Calculations on a surface Ir atom (bonded to 9 Ir, and to C of the adsorbate; 0.1 Å above the adsorbate-free surface's top heavy atom; one of 2 alike) beside intact adsorbed CoCp2 on bare Ir(111) surface (coverage = 0.98/nm2) with r²SCAN ΔSCF on r²SCAN+rVV10 geometries (remark: its lab check passed, but had no case like this; partly dissociated, with a bond stretched by over 18%; may be in another magnetic state) yield a core-level Ir 4f7/2 binding energy (from the Fermi level, calibrated to one measured line) of 60.43 eV, a core-level Ir 4f7/2 binding-energy shift (relative to the substrate's own line) of -0.38 eV, an initial-state part of the Ir 4f7/2 shift (relative to the substrate's own line) of -0.48 eV and a final-state (screening) part of the Ir 4f7/2 shift (relative to the substrate's own line) of 0.10 eV.